Calculated properties

## FeCoGe2O6 (space group C2/c)
r2SCAN+U results
single-axis rms displacement u_rms (Co, 298 K): 0.077 angstrom
single-axis rms displacement u_rms (Fe, 298 K): 0.074 angstrom
single-axis rms displacement u_rms (Ge, 298 K): 0.065 angstrom
single-axis rms displacement u_rms (O, 298 K): 0.081 angstrom

## AuCs3O (space group P63/mmc)
r2SCAN+rVV10 results
average vibrational frequency of the cesium atoms: 62 1/cm
average vibrational frequency of the gold atoms: 30 1/cm
average vibrational frequency of the oxygen atoms: 235 1/cm

## BiLa3O7 (space group Cmcm)
r²SCAN results
phonon contribution to the Helmholtz free energy (T = 50 K): 51 meV per atom
phonon contribution to the Helmholtz free energy (T = 100 K): 48 meV per atom
phonon contribution to the Helmholtz free energy (T = 200 K): 35 meV per atom
phonon contribution to the Helmholtz free energy (T = 298 K): 13 meV per atom
phonon contribution to the Helmholtz free energy (T = 600 K): -94 meV per atom
phonon contribution to the Helmholtz free energy (T = 1000 K): -293 meV per atom

## W2YLiO8 (space group P2/c), at 300 K
r²SCAN results
lattice thermal conductivity: 1.9 W/mK
isotopically pure lattice thermal conductivity: 1.9 W/mK
κ_lat (grain size 100 nm): 1.7 W/mK
lattice component of thermal diffusivity: 0.74 mm²/s
isochoric heat capacity per unit volume: 2.52 MJ/(m³ K)
heat-capacity-weighted anharmonic linewidth-to-frequency ratio in percent: 4.1